The reaction [C2H3O2]* + HfCp(NMe2)3 → NMe2* + [C2H3O2]Hf(C5H5)(NMe2)2 (HfCp(NMe2)3 = (cyclopentadienyl)tris(dimethylamido)hafnium) at a full inhibitor layer of acetic acid (bound by AcOH + OH* → C2H3O2* + H2O; 3.4 per nm²) on a-SiO₂ with a surface OH coverage of 4.1 per nm² (1.45 nm² cell) was studied in optB88-vdW//r²SCAN+rVV10 (remark: not checked against measurements; one patch of a glass that a learned potential made; the slab has a lower form), where its energy change of reaction from isolated reactants to adsorbed products equals -1.64 eV.
a single layer of SnS-type SnS (relaxed from a polar start) was studied in r²SCAN+rVV10 (remark: not checked against measurements), where its min. Sn-S bond length (Sn CN 5) equals 2.57 angstrom and its maximum Sn–S bond length for Sn with coordination number 5 equals 3.29 angstrom.